Computed values

* HBr/α-Al2O3(0001) adsorption system, fluorinated surface with 15.3 bridging fluorine atoms/nm², intact molecule, surface coverage 0.73 nm^-2: rev-vdW-DF2//r2SCAN+rVV10 (remark: not checked against measurements) Ead (negative values indicate attraction to the surface) -0.13 eV
* bixbyite In2O3 (space group Ia-3), Na migration by the interstitial mechanism, path: the lowest for long-range travel, charge +1: r2SCAN (remark: a rival form or path lies close; not checked against measurements) ΔP_min, lowest principal value of the transition-state elastic dipole tensor less the orientational average of the ground-state one (P > 0 for expansion) -1.9 eV, middle principal value of the elastic dipole difference between the transition state and the orientational average of the ground state, positive for expansion 8.0 eV, maximum eigenvalue of the elastic dipole difference P_saddle − ⟨Pgs⟩, with ⟨ ⟩ the average over orientations (positive = expansive) 11.6 eV
* reaction TiBr4(g) + 7/2 [AlH(CH3)2]2(g) → TiAl2(s) + 4 Al(CH3)2Br(g) + AlH2(CH3)(g) + 5 CH4(g): rev-vdW-DF2 (remark: this method missed its lab check, putting depositions too far uphill) ΔE_elec of reaction -1.35 eV, reaction free energy at 200 °C with each gas at 1 bar -4.69 eV, reaction free energy at 300 °C with each gas at 1 bar -5.41 eV, reaction free energy at 400 °C with each gas at 1 bar -6.11 eV
* amorphous oxide with a metal composition of In:Ga:Zn = 3:1:2, O atom (bonded to 1 Ga and 2 Zn; 3.04 Å from the defect) at an O vacancy (charge +2; the missing O was bonded to 3 In and 1 Ga; nearest metals Ga at 2.2 Å, In at 2.3 Å, In at 2.4 Å, In at 2.5 Å and Zn at 3.2 Å): r2SCAN (remark: not checked against measurements; a learned potential made the glass; without the cell's charged background, about 0.2 eV higher per unit of positive charge; with the core hole its sign may differ) initial-state O 1s core-level shift (CLS) from the mean O binding energy in the defect-free film -0.11 eV, initial-state O 1s core-level binding energy shift relative to the same atom in the defect-free structure 0.15 eV
* diffusion of copper along a Σ7 (321)[-111] symmetrical tilt grain boundary in face-centered cubic aluminum: PBEsol (remark: the same calculation in r2SCAN missed its lab check) segregation energy relative to the most stable site in bulk Al (negative = favourable) -0.42 eV
* 6-atom Nb cluster on single-layer hexagonal BN, without surface reaction: HSE06+D3(BJ)//r2SCAN+rVV10 (remark: the same calculation in r2SCAN+rVV10 missed its lab check) energy of the heaped or upright form less the flat-lying form -1.22 eV
* non-crystalline HfO2 with 6.7 surface OH groups per square nanometer, reaction O-H* + Hf(MeCp)2Me(OMe) → O-Hf(MeCp)2(OMe)* + CH4 (Hf(MeCp)2Me(OMe) = methoxo(methyl)bis(methylcyclopentadienyl)hafnium) at a full inhibitor layer of aniline (bound by aniline + OH* → C6H6N* + H2O; 4.2 per nm²), less one molecule per cell,, 1.19 nm² surface unit cell: r2SCAN+rVV10 (remark: not checked against measurements; a surface atom is drawn up, over an unknown barrier; an unconfirmed saddle; one patch of a glass that a learned potential made) transition-state energy referenced to the reactants at infinite separation 1.58 eV, energy barrier with respect to the adsorbed state 2.49 eV, inhibitor-induced shift in transition-state energy (inhibited minus uninhibited surface, each at its best site) 2.20 eV
* gaseous OsH3, name: osmium trihydride: ωB97X-D3(BJ) vibrational zero-point energy 0.556 eV
* niobium boride (Nb3B4) (space group Immm), r²SCAN geometry, a < b < c setting: PBEsol average Fermi velocity 6.92 ×10⁵ m/s
* aluminum nitride (AlN) (space group P63mc), Si substituting for N at the I1 intrinsic stacking fault on (0001), charge state -1: r2SCAN net atomic charge of Si from Bader analysis, site nearest the fault plane -2.82 e, shortest interatomic distance from Si at the site adjacent to the fault plane (closest site) 2.197 Å, Bader charge of Si far from the fault -2.84 e, nearest-neighbor distance of Si far from the fault 2.191 Å
* gaseous Hacnac, name: 4-methylamino-3-penten-2-one: ωB97M-V without VV10//ωB97X-D3(BJ) magnitude of the dipole moment 3.54 D, average static electronic dipole polarizability 14.1 Å³
* the reaction Rh(CH2CHCH)(CO)2* → Rh(CO)2* + CH2CHCH* on Al/Rh-terminated RhAl(110): rev-vdW-DF2 (remark: this method missed its lab check; the saddle has no imaginary mode on a rigid slab) barrier height from the adsorbed reactant to the transition state 0.45 eV
* 2H-WS2, hydrogen in an interstitial position paired with a carbon-for-sulfur substitution, 2H polytype, at the measured lattice, charge -1, C3v symmetry, local vibrational mode: the 2nd highest of 4, a bend or wag of H across its bond to C, 2-fold degenerate: r2SCAN harmonic frequency 875 1/cm, wavenumber ν̃ in the harmonic approximation from the smaller displacement set of the XC functional comparison 878 1/cm, harmonic wavenumber ν̃ with the defect's carbon-12 atom replaced by carbon-13 872 1/cm
* As dangling bond (backed by three Ga) with added H near the interface of HfO2 on GaAs(110), 0.9 Å below interface 1 on the GaAs side, top HfO2/GaAs(110) interface: r2SCAN (remark: one site in one model; a lower structure may be missing; not checked against measurements) binding energy (positive if bound) relative to interstitial H 6.4 Å into the GaAs (Fermi level at the VBM of GaAs) 0.91 eV, binding energy (positive if bound) relative to interstitial H 6.4 Å into the GaAs (Fermi level at mid-gap of GaAs) 0.91 eV, binding energy (positive if bound) relative to interstitial H 6.4 Å into the GaAs (Fermi level at the CBM of GaAs) 0.28 eV
* complex formation in water (C2H2O4 + [Sn(OH)6]²⁻ → [Sn(C2O4)(OH)4]²⁻ + 2 H2O), ligand, in any protonation state: oxalate: DLPNO-CCSD(T)/CBS//B3LYP-D4 plus ωB97M-V/SMD solvation with no outer waters (remark: not checked against measurements, and ωB97M-V/SMD's mean absolute error on binding constants is 8.1 log units) log K at 25 °C 23.7
* gas-phase reaction Hf(CH3O)(MeCp)2(CH3) + HOSiH2OSiH2OH → Hf(OSiH2OSiH2OH)(CH3O)(MeCp)(CH3) + MeCpH, second reactant: a molecular model of a pair of neighbouring silanols; surface modeled: silica; MeCpH: 1-methylcyclopentadiene: PBE0-D3(BJ)//ωB97X-D3(BJ) (remark: not checked against measurements; a proton relay through the neighboring OH wasn't searched, and can be far lower) enthalpic barrier at 298 K from infinitely separated reactants along the singlet reaction path 18.0 kJ mol⁻¹
* the gas-phase dissociative ionization e⁻ + C2HCl3 → CCl2CCl + H⁺ + 2 e⁻, parent molecule: trichloroethylene: PBE0-D3(BJ)//ωB97X-D3(BJ) 0 K thermochemical threshold energy 18.17 eV
* isolated Cu adatom on Zr(0001): transition-state theory on RPBE with PBEsol's prefactor (remark: the same calculation in r2SCAN+rVV10 missed its lab check on barriers; the program warned about an electronic state; the slab's magnetism may be an artefact; only a scale, as the barrier is under 3 kT) single-path hopping rate in the most favourable direction at 25 °C 1.5e+11 s⁻¹, single-path hopping rate in the most favourable direction at 100 °C 2.5e+11 s⁻¹, single-path hopping rate in the most favourable direction at 250 °C 4.4e+11 s⁻¹, single-path hopping rate in the most favourable direction at 400 °C 6.1e+11 s⁻¹
* TaN(001)/a-HfO2/TaN(001) MIM structure with 4.8 added oxygen atoms per nm², N atom (bonded to 2 Ta at 1.98 to 2.04 Å and 1 Hf at 2.08 Å; 1.2 Å from the defect's centre; 1.5 Å into the amorphous HfO2 from the electrode's outer plane) at an O vacancy (2.0 Å into the amorphous HfO2 from the electrode's outer plane) in a stack: PBEsol ΔSCF on r2SCAN geometries (remark: atoms' shifts narrowly missed their lab check; one small model of the interface; the stack has a lower, rebuilt form; includes a wider rearrangement of the stack; atoms move off their sites; a lower structure may be missing) nitrogen 1s photoelectron binding energy Eb below the Fermi level, calibrated to one experimental reference line 396.43 eV, N 1s XPS chemical shift from the mean line of the electrode interior in the defect-free stack -1.87 eV, initial-state part of ΔEB(N 1s) w.r.t. the mean EB of interior electrode sites with the defect absent -1.92 eV, contribution of final-state effects to the nitrogen 1s XPS shift from the mean peak position inside the electrode of the defect-free system 0.05 eV
* hydroxylated β-Ga2O3(010) surface (5.8 terminal OH nm⁻², 5.8 bridging OH nm⁻²), reaction O-H* + MgCp2 → O-Mg(C5H5)* + CpH (first ligand exchange), surface cell area 1.37 nm²: HSE06-D3(BJ)//r2SCAN+rVV10 (remark: not checked against measurements) ΔE_ads before reaction (negative if bound) -1.78 eV, energy of the separated products relative to the separated reactants -1.38 eV, ΔE_rxn from the separated reactants to the separated products, at the most favourable site found -1.96 eV, reaction energy ΔE, separated reactants → adsorbed products (before desorption) -2.14 eV, desorption energy of the gaseous product 0.76 eV
* tetragonal ZrO2:Gd,Ta (P42/nmc, 3.12% Gd and 3.12% Ta relative to all cations), unstressed, disorder represented by a single Zr30GdTaO64 quasirandom cell: HSE06 (remark: not checked against measurements) ε∞ (mean) 4.73
* [TiO(C2H3O2)(OH)3(H2O)]²⁻ dianion in the aqueous phase, distorted octahedral, singlet, ligand bound by 1 carboxyl O; ligand, in any protonation state: acetate: ωB97M-V/SMD//B3LYP-D4 with no outer waters IAO charge on Ti 1.34 e, intrinsic atomic orbital charge on the acetate ligand -0.76 e, average intrinsic atomic orbital (IAO) charge per OH ligand -0.59 e, net charge of the inner-sphere water molecule in the intrinsic atomic orbital basis 0.00 e, IAO partial charge on the oxo oxygen -0.82 e, maximum hydrogen IAO charge 0.404 e
* elementary step C2H6* → 2CH3* on silicon-terminated PtSi(011) (indexed with b < a < c): r2SCAN+rVV10//rev-vdW-DF2 (remark: not checked against measurements) reaction energy relative to isolated adsorbed species, without coadsorbate interactions -2.00 eV
* loss of H⁺ from C4H5NO2 to give C4H4NO2⁻ in water, ligand, in any protonation state: succinimidate: PBE0-D3(BJ)/SMD//B3LYP-D4 with no outer waters and a literature proton hydration energy (remark: the same calculation in ωB97M-V/SMD missed its lab check; the method's mean absolute error on like measurements is 3.8 log units) −log Ka at 25 °C 13.7